When monoclinic WO₃ [P2₁/c] is calculated with r2SCAN shifted to the HSE06 gap, the onset of direct absorption at 1 per μm is 3.54 eV, the calculated onset above band gap is 0.61 eV, the onset of direct absorption at 10 per μm is 3.84 eV, the direct absorption at 589 nm is 0.00 per μm and the efficiency of an ideal solar cell 0.5 μm thick by direct absorption is 1.9 %. We ran r2SCAN shifted to the HSE06 gap on GaNd₃O₆ [Cmc2₁] (remark: 4f levels left out) and found that its onset of direct absorption at 1 per μm is 5.53 eV, its calculated onset above band gap is 0.24 eV, its onset of direct absorption at 10 per μm is 6.02 eV, its direct absorption at 589 nm is 0.00 per μm and its efficiency of an ideal solar cell 0.5 μm thick by direct absorption is 0.0 %.